r2SCAN meta-GGA predicts that ScHf15Ti16Al16 [P-3m1] (remark: the magnetic order is undecided) has a net magnetic moment of 0.00 μB per atom.
r²SCAN+U predicts that Cu23SnO24 [P-1] has a net magnetic moment of 0.00 μB per atom.
r2SCAN meta-GGA gives ZrSe2 [No. 227] a net magnetic moment of 0.00 μB per atom.
r2SCAN meta-GGA gives LiGeTe2 [No. 2] a net magnetic moment of 0.00 μB per atom.
r2SCAN meta-GGA predicts that FeNiPt2 [No. 123] has a net magnetic moment of 1.29 μB per atom.
DFT (PBEsol) gives beta-Zn2V2O7 a net magnetic moment of 0.00 μB per atom.
r2SCAN meta-GGA gives Sc2N [P-3m1] a net magnetic moment of 0.00 μB per atom.
HSE06 hybrid DFT predicts that CaBe2P2 [No. 164] has a net magnetic moment of 0.00 μB per atom.